Calculated properties

- amorphous Al2O3 with 7.2×10¹⁴ OH/cm², reaction [C6H6N]* + Mo(PhEt)2 → [C6H6N]Mo(PhEt)* + PhEt (Mo(PhEt)2 = bis(ethylbenzene)molybdenum) at a full inhibitor layer of aniline (bound by aniline + OH* → C6H6N* + H2O; 4.5 per nm²), less one molecule per cell,, 1.11 nm² supercell, gas pressure 10 Pa: transition-state theory on optB88-vdW//r²SCAN+rVV10 (remark: not checked against measurements; from a constrained structure, not a true saddle; one patch of a glass that a learned potential made; the constraint may raise the top; the slab has a lower form; with estimated vibrations) Arrhenius activation energy of the reaction from the adsorbed state (250 °C) 3.73 eV, log10 of the rate constant of the reaction from the adsorbed state in s⁻¹ (250 °C) -23.7, log10 of the reaction probability per collision (250 °C) -32.0
- otherwise H-terminated Ge(110), reaction H2O(g) → OH* + H* (dissociative adsorption) at two bonded surface atoms (bare Ge and bare Ge), slab model with a 1.36 nm² lateral cell: transition-state theory on RPBE//r²SCAN+rVV10 (remark: r2SCAN+rVV10 missed its lab check on barriers) log10 of the rate of crossing the barrier in s⁻¹ (from the gas at 1 Torr, per free site, 300 °C) -6.2, log10 of the rate of crossing the barrier in s⁻¹ (from the gas at 1 Torr, per free site, 400 °C) -4.9, log10 of the rate of crossing the barrier in s⁻¹ (from the gas at 1 Torr, per free site, 500 °C) -4.0
- gas-phase dissociative electron attachment e⁻ + BF3(NHMe2) → BF3⁻ + HNMe2: B2GP-PLYP-D3(BJ)//ωB97X-D3(BJ) (remark: not checked against measurements) thermochemical threshold energy at 0 K 1.77 eV
- InGaZnO4 in a low-density amorphous state at 5.24 g/cm³, O atom (bonded to 2 In and 2 Zn; 3.43 Å from the defect) at interstitial H (charge -1; as a hydroxyl; nearest metals Zn at 2.7 Å, In at 2.8 Å, Ga at 2.8 Å, In at 3.0 Å and Zn at 3.1 Å): r²SCAN (remark: such values missed their lab check; a learned potential made the glass; metals trap two of the electrons, and in HSE06 such forms are almost never as stable as charge +1; includes a lasting rearrangement of the glass) quadrupole coupling C_Q of ¹⁷O 1.77 MHz, field-gradient asymmetry η 0.57
- cubic W in No. 223, H at a vacancy trap site, energetically most favorable W site, H adjacent to 4 W: r²SCAN binding energy of interstitial H to the vacancy (positive if they attract, without zero-point energy) 0.92 eV, binding energy of interstitial H to the vacancy (positive if they attract, with zero-point energy) 1.01 eV
- AlN(10-10) with 1 ML NH2 atop surface Al and 1 ML H atop surface N (one per site), band of the scissor of NH2 bonded to Al (one mode per cell) at the reacting site after the step N-H* + SiMe3(NMe2) → N-SiMe3* + HNMe2, computational cell 0.9 nm² in area: rev-vdW-DF2 (remark: the product may have lower forms) harmonic wavenumber 1533 cm-1
- gas-phase reaction Zn(OH)2 → Zn(OH) + OH: ωB97M(2)//PBE0-D3(BJ) (remark: not checked against measurements) bond dissociation enthalpy at 298 K 415.2 kJ/mol
- the gas-phase dissociative ionization e⁻ + TaCl2(NH2) → TaCl(NH2)⁺ + Cl + 2 e⁻: B2GP-PLYP-D3(BJ)//ωB97X-D3(BJ) (remark: not checked against measurements; a ground state's spin is unsure) thermochemical threshold energy at 0 K 12.03 eV